First-principles data

Task: estimate the PBE0-D3(BJ) result for the gas-phase reaction GeH3(OiPr) → GeH2(OiPr) + H.
Answer: Ge-H bond length to the leaving ligand in the reactant 1.533 Å, total Wiberg-Mayer bond index to the leaving ligand 0.93, relaxed force constant of the dissociating bond 263 N/m, net Bader charge on the leaving group in the reactant -0.35 e and vertical electronic dissociation energy (unrelaxed fragments) 355 kJ mol⁻¹

Q: What does PBE0-D3(BJ) give for the gas-phase reaction GeH3(CF3) → GeH2(CF3) + H?
A: The Ge-H bond length to the leaving ligand in the reactant is 1.521 Å, the total Wiberg-Mayer bond index to the leaving ligand is 0.97, the relaxed force constant of the dissociating bond is 279 N/m, the net Bader charge on the leaving group in the reactant is -0.32 e and the vertical electronic dissociation energy (unrelaxed fragments) is 363 kJ mol⁻¹.

Q: What does PBE0-D3(BJ) give for the gas-phase reaction GeH2Me2 → GeHMe2 + H?
A: The Ge-H bond length to the leaving ligand in the reactant is 1.535 Å, the total Wiberg-Mayer bond index to the leaving ligand is 0.95, the relaxed force constant of the dissociating bond is 260 N/m, the net Bader charge on the leaving group in the reactant is -0.37 e and the vertical electronic dissociation energy (unrelaxed fragments) is 361 kJ mol⁻¹.

Q: What does PBE0-D3(BJ) give for the gas-phase reaction GeH4 → GeH3 + H?
A: The Ge-H bond length to the leaving ligand in the reactant is 1.525 Å, the total Wiberg-Mayer bond index to the leaving ligand is 0.98, the relaxed force constant of the dissociating bond is 272 N/m, the net Bader charge on the leaving group in the reactant is -0.34 e and the vertical electronic dissociation energy (unrelaxed fragments) is 361 kJ mol⁻¹.